1. tetragonal Al1 Mg2 Pt4 Si3 (P-4m2), neutral Pt on the Si site (8-fold site), 40 atoms per supercell: r²SCAN average outward movement of the atoms coordinating the defect site 0.162 Å, max. displacement of host atoms 0.465 Å
2. tetragonal Al4 In1 Sr2 Zn3 (P-4m2), neutral missing Al atom (site 2 of 3), 30 atoms per supercell: r²SCAN average outward movement of the atoms coordinating the defect site -0.026 Å, max. displacement of host atoms 0.113 Å
3. tetragonal ordered Cd0.2Hg0.8Te (I-4), neutral Cd on the Te site (next to 4 Hg), 30 atoms per supercell: r²SCAN average outward movement of the atoms coordinating the defect site -0.017 Å, max. displacement of host atoms 0.083 Å
4. rhombohedral Al6 Ba2 Cu1 Pd1 (R-3m), neutral missing Cu atom, 40 atoms per supercell: r²SCAN average outward movement of the atoms coordinating the defect site -0.061 Å, max. displacement of host atoms 0.087 Å